First-principles data

crystal & space group & theory & result \\
\hline
FeNiPd$_2$P$_2$ & P$\bar{4}$m2, no. 115 & r²SCAN & density of states N(E) averaged over approximately E$_F$ ± 0.4 eV 0.290 states/eV per atom; frequency of the highest optical mode at Γ in the computed cell 445.1 cm^-1 \\
Y$_2$AlSi$_2$ & C2/m, no. 12 & r²SCAN & density of states N(E) averaged over approximately E$_F$ ± 0.4 eV 0.433 states/eV per atom \\